At the r2SCAN+rVV10 level, aniline adsorbed on hydroxylated α-Al2O3(0001), with 5.1 terminal OH and 5.1 bridging OH per nm² (coverage 0.73 per nm², reacted: C6H8N (with H from the surface, unbound)) (remark: not checked against measurements; other products may be lower) shows a reactive chemisorption energy, gas-phase reference (negative = exothermic) of -1.75 eV.
According to r2SCAN+rVV10, SiH₂Cl₂ adsorbed on GaN(0001) with 3/4 of the surface Ga atoms capped by H (coverage 0.95 per nm², reacted: split into SiH2Cl (on Ga and H) and Cl (on Ga), 1 Si-Cl bond opened) (remark: not checked against measurements; the slab has an unscreened polarization field; other products may be lower) has a reactive chemisorption energy, gas-phase reference (negative = exothermic) of -1.24 eV.
At the rev-vdW-DF2//r2SCAN+rVV10 level, OH adsorbed on α-cristobalite SiO2(101) with 4.9 Cl per nm² (coverage 0.61 per nm², reacted: its O on 1 Si, Cl came loose from the slab, and in the surface 1 Si-Cl bond opened) (remark: not checked against measurements; other products may be lower) shows a reactive chemisorption energy, gas-phase reference (negative = exothermic) of -1.51 eV.